Simulation summary

PBEsol predicts that ScInN2 (space group R-3m) (-0.75% biaxial strain in the (0001) plane) has an E_strained − E_unstrained of 1.913 meV/atom and an average in-plane stress (tensile positive) of -3.402 GPa.